{"formula": "zinc indium selenide (ZnIn2Se4)", "sg": "I-4, No. 82", "xc": "r2SCAN+rVV10", "formation energy [eV per atom]": -0.7}